{"compound": "the asymmetric 38.8° grain boundary (-8 -11 10)/(16 -5 -2) (Σ95) in bcc Mo", "method": "DFT-r2SCAN", "V_exc per unit area [Å]": 0.25, "minimum Mo-Mo distance [Å]": 2.44}
{"compound": "asymmetric 41.0° grain boundary (1 -11 7)/(3 -3 1) (Σ57) in fcc Cu", "method": "DFT-r2SCAN", "remark": "a lower structure may exist", "V_exc per unit area [Å]": 0.28, "minimum Cu-Cu distance [Å]": 2.28}
{"compound": "asymmetric 52.2° grain boundary (5 -11 3)/(-5 -9 7) (Σ31) in fcc Al", "method": "DFT-r2SCAN", "V_exc per unit area [Å]": 0.25, "minimum Al-Al distance [Å]": 2.55}
{"compound": "asymmetric 50.1° grain boundary (2 -3 0)/(-2 8 -7) (Σ39) in L12 Al3Sc", "method": "DFT-r2SCAN", "V_exc per unit area [Å]": 0.43, "minimum Al-Al distance [Å]": 2.48, "d_min(Al-Sc) [Å]": 2.75, "minimum Sc-Sc distance [Å]": 3.01}
{"compound": "the Al-rich antiphase boundary on (1 0 0) with displacement vector 1/2[1 -1 1] in CsCl-type RhAl", "method": "DFT-r2SCAN", "excess volume per area (against the perfect crystal with as many atoms) [Å]": 0.05, "minimum Al-Al distance [Å]": 2.72, "d_min(Al-Rh) [Å]": 2.50, "minimum Rh-Rh distance [Å]": 2.98}
{"compound": "the Mo-rich antiphase boundary on (0 0 1) with displacement vector 1/3[0 0 -1] in C11b MoSi2", "method": "DFT-r2SCAN", "excess volume per area (against the perfect crystal with as many atoms) [Å]": 0.32, "minimum Si-Si distance [Å]": 2.57, "d_min(Si-Mo) [Å]": 2.57, "minimum Mo-Mo distance [Å]": 2.82}
{"compound": "asymmetric (5 -1 2)/(2 -1 -1) GB with 42° misorientation in MnP-type RhSi", "method": "DFT-r2SCAN", "remark": "a lower structure may exist", "V_exc per unit area [Å]": 0.10, "minimum Si-Si distance [Å]": 2.38, "d_min(Si-Rh) [Å]": 2.25, "minimum Rh-Rh distance [Å]": 2.75}
{"compound": "antiphase boundary on (0 0 1) with displacement vector 1/2[1 0 0] in fluorite PtAl2", "method": "DFT-r2SCAN", "V_exc per unit area [Å]": 0.04, "minimum Al-Al distance [Å]": 2.95, "d_min(Al-Pt) [Å]": 2.55, "minimum Pt-Pt distance [Å]": 2.96}
{"compound": "the a fault with a vector of about [0 -0.15 0.33], which began as the W-rich antiphase boundary on (0 0 1) with displacement vector 1/3[0 0 1] in C11b WSi2", "method": "DFT-r2SCAN", "remark": "it slid to another displacement vector as it relaxed", "excess volume per area (against the perfect crystal with as many atoms) [Å]": 0.34, "minimum Si-Si distance [Å]": 2.59, "d_min(Si-W) [Å]": 2.57, "minimum W-W distance [Å]": 2.97}
{"compound": "asymmetric 27.8° grain boundary (2 -8 7)/(-10 4 1) (Σ13) in CsCl-type NiAl", "method": "DFT-r2SCAN", "V_exc per unit area [Å]": 0.29, "minimum Al-Al distance [Å]": 2.50, "d_min(Al-Ni) [Å]": 2.29, "minimum Ni-Ni distance [Å]": 2.37}
{"compound": "asymmetric (3 1 -7)/(-1 -5 7) grain boundary of C54 TiSi2 with 107° misorientation", "system": "with a the shortest axis and c the longest", "method": "DFT-r2SCAN", "V_exc per unit area [Å]": 0.20, "minimum Si-Si distance [Å]": 2.30, "d_min(Si-Ti) [Å]": 2.47, "minimum Ti-Ti distance [Å]": 2.76}
{"compound": "hcp Ru asymmetric GB, 77°, (9 -5 -4 -3)/(-3 8 -5 -7)", "method": "DFT-r2SCAN", "V_exc per unit area [Å]": 0.25, "minimum Ru-Ru distance [Å]": 2.28}
{"compound": "the asymmetric 48.9° grain boundary (1 -4 0)/(-10 -2 7) (Σ51) in L12 Zr3Al", "method": "DFT-r2SCAN", "remark": "may depend on the cell's size", "V_exc per unit area [Å]": 0.26, "minimum Al-Al distance [Å]": 2.55, "d_min(Al-Zr) [Å]": 2.72, "minimum Zr-Zr distance [Å]": 2.74}
{"compound": "the antiphase boundary on (0 1 1) with displacement vector 1/2[1 0 0] in fluorite CoSi2", "method": "DFT-r2SCAN", "V_exc per unit area [Å]": 0.02, "minimum Si-Si distance [Å]": 2.56, "d_min(Si-Co) [Å]": 2.22, "minimum Co-Co distance [Å]": 2.55}
{"compound": "asymmetric 105° grain boundary (-1 -7 0)/(0 0 1) in C49 ZrSi2", "method": "DFT-r2SCAN", "V_exc per unit area [Å]": 0.14, "minimum Si-Si distance [Å]": 2.26, "d_min(Si-Zr) [Å]": 2.66, "minimum Zr-Zr distance [Å]": 3.51}
{"compound": "asymmetric (1 2 -5)/(-1 1 -4) GB with 50° misorientation in Os2Al3-type Ru2Al3", "method": "DFT-r2SCAN", "V_exc per unit area [Å]": 0.35, "minimum Al-Al distance [Å]": 2.52, "d_min(Al-Ru) [Å]": 2.29, "minimum Ru-Ru distance [Å]": 2.56}
{"compound": "asymmetric 35.4° grain boundary (1 -4 1)/(-11 -4 5) (Σ27) in fcc Rh", "method": "DFT-r2SCAN", "V_exc per unit area [Å]": 0.34, "minimum Rh-Rh distance [Å]": 2.44}
{"compound": "the asymmetric 35.4° grain boundary (1 -4 1)/(-11 -4 5) (Σ27) in CsCl-type RuAl", "method": "DFT-r2SCAN", "V_exc per unit area [Å]": 0.39, "minimum Al-Al distance [Å]": 2.59, "d_min(Al-Ru) [Å]": 2.34, "minimum Ru-Ru distance [Å]": 2.50}
{"compound": "asymmetric (1 0 0)/(0 1 0) GB with 90° misorientation in MnP-type NiSi", "method": "DFT-r2SCAN", "V_exc per unit area [Å]": 0.09, "minimum Si-Si distance [Å]": 2.49, "d_min(Si-Ni) [Å]": 2.20, "minimum Ni-Ni distance [Å]": 2.40}
{"compound": "Al-rich APB in CsCl-structure IrAl, boundary plane (1 0 0), APB vector 1/2[1 -1 1]", "method": "DFT-r2SCAN", "excess volume per area (against the perfect crystal with as many atoms) [Å]": -0.03, "minimum Al-Al distance [Å]": 2.68, "d_min(Al-Ir) [Å]": 2.51, "minimum Ir-Ir distance [Å]": 2.99}
{"compound": "the asymmetric 83° grain boundary (-7 -3 2)/(1 -3 2) in θ-CuAl2", "method": "DFT-r2SCAN", "V_exc per unit area [Å]": 0.09, "minimum Al-Al distance [Å]": 2.60, "d_min(Al-Cu) [Å]": 2.38, "minimum Cu-Cu distance [Å]": 2.38}
{"compound": "asymmetric 21.8° grain boundary (1 -5 3)/(1 -17 5) (Σ21) in fluorite NiSi2", "method": "DFT-r2SCAN", "V_exc per unit area [Å]": 0.26, "minimum Si-Si distance [Å]": 2.23, "d_min(Si-Ni) [Å]": 2.20, "minimum Ni-Ni distance [Å]": 2.44}
{"compound": "asymmetric 35.4° grain boundary (1 -4 1)/(-11 -4 5) (Σ27) in bcc Nb", "method": "DFT-r2SCAN", "remark": "may depend on the cell's size", "V_exc per unit area [Å]": 0.14, "minimum Nb-Nb distance [Å]": 2.51}
{"compound": "antiphase boundary on (0 1 1) with displacement vector 1/2[1 0 0] in fluorite AuAl2", "method": "DFT-r2SCAN", "V_exc per unit area [Å]": 0.02, "minimum Al-Al distance [Å]": 2.73, "d_min(Al-Au) [Å]": 2.58, "minimum Au-Au distance [Å]": 3.09}